Calculated properties

* monoclinic TiGeSi (P2/c, monoclinic): DFT-PBE smallest interatomic separation 2.513 angstrom
* monoclinic YSc2In2N5 (C2/m, monoclinic): DFT-PBE smallest interatomic separation 2.235 angstrom
* monoclinic In2SnSiO7 (Cm, monoclinic): DFT-PBEsol smallest interatomic separation 1.603 angstrom
* ZrW2TiC4 (C2/m): DFT-PBE smallest interatomic separation 2.126 angstrom
* Hf2TiN3 (C2/m): DFT-PBEsol smallest interatomic separation 2.126 angstrom
* monoclinic Fe2Pt3Ni (P2/m, monoclinic): DFT-PBE smallest interatomic separation 2.659 angstrom
* monoclinic scandium aluminate (C2/m, monoclinic): DFT-PBE smallest interatomic separation 1.777 angstrom
* Ir3Rh (C2/m): DFT-PBEsol smallest interatomic separation 2.688 angstrom
* monoclinic MgAl5 (C2/m, monoclinic): DFT-PBEsol smallest interatomic separation 2.810 angstrom
* Sc5InN6 (C2/m): DFT-PBE smallest interatomic separation 2.201 angstrom
* monoclinic Ni2GeSi (P21/m, monoclinic): DFT (LDA) smallest interatomic separation 2.241 angstrom
* PtNiGeSi (P21/m): DFT-PBE smallest interatomic separation 2.277 angstrom
* monoclinic Ge5Si3C2 (Cm, monoclinic): DFT-PBE smallest interatomic separation 1.938 angstrom
* monoclinic AuCu4Al5 (Cm, monoclinic): DFT-r2SCAN smallest interatomic separation 2.387 angstrom
* monoclinic cobalt monogermanide: DFT-PBEsol smallest interatomic separation 2.351 angstrom
* rock-salt KCl (Fm-3m), (001) surface, 18.7 Å film: DFT-PBEsol (remark: doubtful) smallest interatomic separation 3.091 angstrom